Computed values

1. ZnFe₅O₈ (F-43m), uniaxial strain ε = +2.4% along [110]: PBE magnetization M 1.0 μ_B/atom [experiment: unstrained Zn0.5Fe2.5O4 (alloy, spinel, Fd-3m): saturation moment per atom 0.829 μB]
2. Bi₂MnSe₄, nanosheet: LDA+U magnetization M 0.7 μ_B/atom
3. triiron silicide (Pm-3n): revPBE magnetization M 1.6 μ_B/atom [experiment: Fe3Si (D0_3 (AlFe3 type), Fm-3m): saturation moment per atom 1.21 μB (6.5 K)]
4. AlAuMn₂ (Pmmm): WC magnetization M 1.5 μ_B/atom
5. CdCuO2 (R3m): r2SCAN magnetization M 0.3 μ_B/atom
6. NiCoFeMn (P2/m), biaxially strained by -2.25% in the (001) plane, cell otherwise fixed: PBE magnetization M 1.1 μ_B/atom [experiment: unstrained NiCoFeMn (fcc, Fm-3m): saturation moment per atom 0.19 μB (as-cast, not at 0 K)]
7. BaMnSb2 (I4/mmm): PBE (remark: not the ground state) magnetization M 1.1 μ_B/atom
8. CoPtAl2 (P4/mmm), on the lattice of CoNiAl2: PBE magnetization M 0.2 μ_B/atom